Calculated properties

## BiSeBr [No. 156]
HSE06+D3 results
atomic volume: 32.3 Å3/atom

## CaSrSb2O2Se3 [No. 8]
WC results
atomic volume: 22.3 Å3/atom